Crystal, Space group, Case, Functional, Remark, Result
the aqueous cleavage of the Si-O bond of Si(OH)3-OH by H2F3⁻, -, "3 further explicit waters, etchant at 1 mol/L, associative path", ωB97M-V/C-PCM//B3LYP-D4, this method missed its lab check; the change with temperature is unreliable, per-bond log10 TST rate (rate in s⁻¹) for 1 M etchant at T = 80 °C 3.8
clean GaN(101̄0) surface, -, "neutral O atom on N's site, cell cross-section 1.32 nm² parallel to the surface", r2SCAN+rVV10, "this method missed its lab check; the reference has a trapped carrier, so it depends on that one's depth", "segregation energy from the 6th layer to the outermost layer, negative when segregation is favoured -1.82 eV; segregation energy from the sixth atomic layer to the second atomic layer, negative if favourable -0.50 eV; E_seg, 6th → 4th layer (negative if favorable) -0.18 eV"
gas-phase reaction AsMe2(OEt) → AsMe2 + OEt, -, -, r2SCAN-D4//PBE0-D3(BJ), not checked against measurements, bond dissociation enthalpy (BDE) at 298 K 276.4 kJ/mol
ZnInGaO₄ (IGZO), R3m, "substitutional niobium impurity at the indium site (Nb_In), ordered model, q = +2", HSE06 (partly with r2SCAN force constants) + T-matrix, "not checked against measurements; the defect's scattering is probably a little low; a weak resonance can come from the cell's size; the change in the bonds probably reaches beyond the atoms calculated; the real, disordered material conducts heat much less well", ν_res for phonon scattering 2.0 THz
low quartz (silicon(IV) oxide), -, substitutional phosphorus impurity at the oxygen site (P_O), DD-RSH-CAM, this charge state isn't settled, "nearest-neighbour distance dNN of P (neighbour: O), charge +5 1.65 Å; Δr(P) from the lattice site, q = +5 1.65 Å; nearest-neighbour distance dNN of P (neighbour: O), charge +3 1.76 Å; Δr(P) from the lattice site, q = +3 1.46 Å; nearest-neighbour distance dNN of P (neighbour: O), charge +2 1.80 Å; Δr(P) from the lattice site, q = +2 1.11 Å"
Mo–H bond cleavage on electron attachment to gas-phase MoH giving H⁻ and neutral Mo, -, -, B2GP-PLYP-D3(BJ)//ωB97X-D3(BJ), not checked against measurements, thermodynamic energy threshold E_thr at 0 K 1.81 eV
"bare Cu(111) following sulfur adsorption, 1.5 × 10¹⁴ cm⁻² S added", -, "reaction H2S(g) → S(surface) + H2(g), simulation cell with a 0.66 nm² cross-section parallel to the surface", RPBE//r2SCAN+rVV10, r2SCAN+rVV10 missed its lab check, "cumulative average reaction energy up to this coverage, starting from zero -0.72 eV"
4H-carborundum, -, "iron at an interstitial site (Feᵢ), 4H polytype, +2 charge state, free-carrier scattering neglected, directionally averaged", r2SCAN + T-matrix and Boltzmann transport, this method missed its lab check on dopants that give free carriers; the defect's scattering is probably a little low, "defect concentration giving ΔκL/κL,0 = −10% at 300 K 6.9e+18 cm⁻³; defect concentration giving ΔκL/κL,0 = −50% at 300 K 1e+20 cm⁻³"
surface decomposition of Al(CH₃)₃Cl* to Al(CH₃)₃* + Cl* on the Al termination of Al₃Ti(110), -, -, optB88-vdW//rev-vdW-DF2, this method puts whole depositions too far uphill, energy of reaction with all species adsorbed separately -0.13 eV
interstitial H near the interface of GeO2 on Ge(001), -, "0.8 Å into the amorphous GeO2 from interface 1, bonded to 1 O at charge +1, bonded to 1 O at charge -1, Fermi level at the VBM of Ge, against H2 molecules", HSE06, "one site in one model; the H stays a proton, with its electrons on the stack's own atoms; not checked against measurements", defect formation energy in charge state 0 0.84 eV
Al/Sc-terminated (111) face of Al₃Sc with one silicon atom substituted at a top-layer aluminum site, -, -, BEEF-vdW on rescaled rev-vdW-DF2 geometries, the same calculation in rev-vdW-DF2 missed its lab check on pure metals, "E_sub (Si replacing Al, solid Si and Al as references) -0.15 eV; energy of the impurity at this site relative to the same kind of site 4.9 Å deep (negative means more stable here) -0.31 eV"
a free-standing (010) film of 6 cation layers cut from polar orthorhombic (Pca21) HfO2, -, "polar axis c, with 2 × (O replaced by 2 F) on each face per 26 Å² cell", r2SCAN on r2SCAN+rVV10 geometries, not checked against measurements, "surface energy σ (mean of both faces, relative to the crystal and free HF and H2O at 0 K) -1.19 J/m^2; excess energy over the bulk monoclinic (P21/c) polymorph and free HF and H₂O molecules at 0 K -265.2 meV per cation; relative energy of the parent bulk polymorph, referenced to bulk monoclinic P21/c 61.7 meV per cation; oxygen-to-fluorine substitution energy of the bare film per O replaced by 2 F (reactant HF, byproduct H₂O, negative if favorable) -2.690 eV; absolute electrostatic potential energy difference between the vacuum regions on either side of the slab 0.00 eV"
gas-phase dissociation SnCl2(PMe3)⁻ → SnCl(PMe3) + Cl⁻, -, -, ωB97M-V//ωB97X-D3(BJ), not checked against measurements, dissociation energy at 0 K 1.23 eV
amorphous In-Ga oxide (In:Ga = 3:1), -, "In atom (bonded to 6 O; 3.69 Å from the defect) at interstitial H (charge +1; as a hydroxyl; nearest metals In at 2.7 Å, In at 2.8 Å, In at 2.8 Å, Ga at 3.0 Å and In at 3.2 Å)", LAK on r2SCAN geometries, "such values missed their lab check, which had only other elements; a learned potential made the glass; includes a lasting rearrangement of the glass", ¹¹⁵In quadrupolar coupling constant C_Q 145 MHz
bare tungsten(110), -, "methoxo(methyl)bis(methylcyclopentadienyl)hafnium adsorbed on a full inhibitor layer of butanal (bound by butanal → C4H7O* + ½ H2; 4.0 per nm²), less one molecule per cell,, cell footprint 1.48 nm²", r2SCAN+rVV10, -, "shortest distance from the molecule's C to an inhibitor's H 2.47 Å; Δz of the precursor's Hf from the undisturbed layer's top heavy atom, positive above it 1.3 Å; net Bader charge of the adsorbed molecule 0.01 e"
"Zr(NMe2)4 adsorbed on Si0.5Ge0.5(100), with OH on each dimer's Si and H on its Ge, on alternate sides of the row", -, "coverage 0.82 per nm², intact", RPBE-D3//r2SCAN+rVV10, "not checked against measurements; one random arrangement of the alloy; at best metastable, as a reacted form is lower in r2SCAN+rVV10", "electronic adsorption energy ΔE_ads, exothermic negative -0.94 eV"
surface reaction CH₃CHNHCH₃_ads → CH₃CNHCH₃_ads + H_ads on single-crystal Rh(111), -, -, rev-vdW-DF2, this method missed its lab check, transition-state energy relative to the adsorbed reactant 0.47 eV
adsorbed MoO₂Cl₂ on Si(111):H with every surface Si site bearing one H, -, "adsorbed without dissociation, 0.87/nm²", r2SCAN+rVV10, "at best metastable, as a reacted form is lower in r2SCAN+rVV10", "E_def,surf 0.01 eV; adsorbate deformation energy 0.01 eV; interaction energy of the deformed adsorbate and surface -0.32 eV; nonlocal dispersion component of E_ads -0.23 eV; adsorption ΔZPE 0.01 eV; highest harmonic ν̃ of the adsorbate 1030 cm-1"
"gallium zinc oxide (amorphous, 5 Ga per 1 Zn)", -, "Ga atom (neighbours O at 1.81, 1.82, 1.83 and 1.92 Å; nearest metal Ga at 2.87 Å; 3.07 Å from the defect) at an O vacancy (charge +1; the missing O was bonded to 2 Ga and 1 Zn; nearest metals Ga at 1.9 Å, Ga at 1.9 Å, Zn at 2.6 Å, Ga at 3.1 Å and Ga at 3.3 Å)", HSE06 on r2SCAN geometries, a learned potential made the glass; this form is never the stable one in HSE06, s-like net spin within the atom's PAW radius -0.002 electrons; atomic p spin population (PAW sphere) -0.003 electrons; d spin density integrated over the atom's PAW sphere 0.000 electrons
binding of the C₂H₄NO₂⁻ anion to [Ni(H₂O)₆]²⁺ yielding [Ni(C₂H₄NO₂)(H₂O)₄]⁺ + 2 H₂O in water, -, "ligand, in any protonation state: acetohydroxamate", PBE0-D3(BJ)/SMD//B3LYP-D4 with no outer waters, the same calculation in ωB97M-V/SMD missed its lab check; the method's mean absolute error on like measurements is 8.8 log units; a structure keeps a stray imaginary mode, log10 of the stability constant at 25 °C 17.1
CH3F adsorbed on bare TiN(100), -, "coverage 0.86 per nm², intact", RPBE, the same calculation in r2SCAN+rVV10 missed its lab check; the program warned about an electronic state, "electronic adsorption energy ΔE_ads, exothermic negative -0.05 eV"
the rock-salt TiC(001) / hcp Ru(0001) junction, -, "listed from the bottom up, matched at 10:15 surface cells, strained by up to 1.3%, each crystal's close-packed rows turned from the last one's by 4°", r²SCAN, an idealized interface, interlayer spacing (between the lower TiC and the upper Ru) 2.10 Å; shortest C-Ru nearest-neighbor distance across the Ru-on-TiC interface 2.07 Å; shortest Ti-Ru nearest-neighbor distance across the Ru-on-TiC interface 2.46 Å
gaseous SnF4(NHMe2), -, name: (dimethylamine)tetrafluorotin, ωB97X-D3(BJ), -, smallest tin–fluorine internuclear separation (central atom to ligand) 1.899 Å; largest Sn–F separation between centre and ligand 1.916 Å; distance between the tin and nitrogen atoms 2.235 Å; smallest angle subtended at tin by two bonded fluorine atoms 96 deg; largest ∠F–Sn–F 120 deg; min ∠F-Sn-N 83 deg
MgO, Fm-3m, "P on O's site, charge +1, spin 1, about D3d symmetry, nucleus: O with 6 Mg at 2.09 to 2.12 Å, 3.04 Å from the atom with the most spin, mean of 6 alike", r2SCAN on HSE06 geometries, in a test radical the isotropic part was over 25% off the all-electron value, isotropic part of the ¹⁷O hyperfine tensor -1.70 MHz; ¹⁷O dipolar hyperfine coupling T (A∥ = a_iso + 2T) -1.77 MHz